OH-terminated α-cristobalite SiO2(101), 4.9 single SiOH/nm², reaction O-Hf(NEtMe)3* + HCOOH → O-Hf(NEtMe)2(O2CH)* + HNEtMe (co-reactant's ligand exchange; following O-H* + Hf(NEtMe)4 → O-Hf(NEtMe)3* + HNEtMe; the grafted Hf is bonded to one O and one OH of the surface), 1.63 nm² cell
functional: rev-vdW-DF2//r²SCAN+rVV10
remark: r2SCAN+rVV10 missed its lab check on barriers; a higher saddle may lie on the way; a lower path may exist; the saddle may be that of another motion
Ea from the adsorbed state: 0.52 eV
relative energy of the transition state (zero = separated reactants): -0.17 eV